According to DFT-LDA, a 2D form of B₂S₂Te in P-3m1 (3 layers thick) has a work function of 3.87 eV.